DFT results

Task: estimate the transition-state theory on rev-vdW-DF2//r²SCAN+rVV10 result for MoCl5 adsorbed on a full inhibitor layer of pyridine (bound by pyridine → C5H4N* + H*; 2.0 per nm²), less one molecule per cell, on a-MoO3 with 4.1 OH/nm² (Mo native oxide model) (A = 1.46 nm² per cell) (remark: not checked against measurements; its electronic state is in doubt; one patch of a glass that a learned potential made; with estimated vibrations).
Answer: Arrhenius activation energy for molecular desorption (400 °C) 1.55 eV, base-10 logarithm of the rate constant for desorption of the intact molecule in s⁻¹ at 250 °C 2.9, base-10 logarithm of the rate constant for desorption of the intact molecule in s⁻¹ at 400 °C 6.3 and base-10 logarithm of the rate constant for desorption of the intact molecule in s⁻¹ at 550 °C 8.4

Q: What does r²SCAN+rVV10 give for the reaction Hf(OiPr)4 → C12H27HfO4* + H* (by C-H scission; Hf(OiPr)4 = tetraisopropoxohafnium) at a full inhibitor layer of acetic acid (bound by AcOH → C2H3O2* + ½ H2; 6.7 per nm²) on clean Cu(111) (A = 1.48 nm² per cell) (remark: not checked against measurements; a product has no bond to the surface, and might desorb; the inhibitors move aside, over an unknown barrier)?
A: The reaction energy from the separated reactants to the adsorbed products is 1.23 eV.